{"compound": "threefold-coordinated Ge atom with one dangling bond and three Ge neighbours, near the interface between GeO2 and Ge(001)", "system": "0.9 Å into the Ge from interface 1, total charge 0, reaction: Ge-H + NH3 → Ge-NH2 + H2", "method": "DFT-HSE06", "remark": "one path at one site in one model; an end point may not be fully relaxed; not checked against measurements", "energy of the initial state relative to the neutral passivated site alone and NH3 in the gas [eV]": 0.70, "energy of the final state relative to the neutral passivated site alone and NH3 in the gas [eV]": 0.91}